{"formula": "ThNi₂ (101̄1) (P6/mmm)/Sr₃BiN (100) (Pm3̄m) interface", "xc": "r²SCAN+rVV10", "remark": "this method failed a lab check: work of separation", "ideal work of separation [J/m^2]": 1.32}
{"formula": "Pt₃Hf/a-Al₂O₃ interface", "xc": "r2SCAN meta-GGA", "remark": "a learned potential made the glass", "vacuum work function of the electrode cleaved from the insulator [eV]": 4.56, "work of separation with slabs frozen at the interface geometry [J/m^2]": 1.70}